Crystal, Symmetry, Theory, Calculated energy gap [eV]
Ca2Ti2SnO8, C2/m, HSE12s, 5.04
InAlSb2, P3m1, mBJ, 0.98